compound  symmetry  functional  result
MgHfAuZn  F-43m  DFT-r2SCAN  shortest Hf–Au distance 2.85 Å; shortest Mg–Au distance 2.85 Å; shortest Mg–Zn distance 2.85 Å
K2IrBr4F2  C2/m  r2SCAN+rVV10  shortest Ir–F distance 1.96 Å; shortest Ir–Br distance 2.44 Å; shortest K–F distance 2.74 Å
CuAuF5  No. 15  r2SCAN+rVV10  shortest Cu–F distance 1.89 Å; shortest Au–F distance 1.94 Å
Y5Sb2  C2/c  r2SCAN+rVV10  shortest Y–Sb distance 3.02 Å
molybdenum digermanide (MoGe2)  No. 180  DFT-r2SCAN  shortest Ge–Ge bond length 2.65 Å; shortest Mo–Ge distance 2.65 Å
La2Au4ZnGa3  No. 115  DFT-r2SCAN  shortest Au–Ga distance 2.52 Å; shortest Au–Zn distance 2.60 Å; shortest La–Au distance 3.40 Å
Sr2SnSbSe5  Cmc21  r2SCAN+rVV10  shortest Sn–Se distance 2.56 Å; shortest Sb–Se distance 2.61 Å; shortest Sr–Se distance 3.11 Å
MgCr4S8  No. 166  DFT-r2SCAN  shortest Cr–S distance 2.39 Å; shortest Mg–S distance 2.53 Å